First-principles data

- CoPd2 [Cmcm]: MACE-MPA-0 (machine-learned potential) E_f 0.04 eV/atom
- Lu3PdNi2 [P4/mmm, #123]: r²SCAN+rVV10 E_f -0.61 eV/atom
- Fe2V2O7 [C2/c, #15]: HSE E_f -2.19 eV/atom
- C12Cl8AuN5O3 [C2]: GGA-PBEsol (remark: doubtful: it includes the strain energy of another functional's geometry) E_f 0.05 eV/atom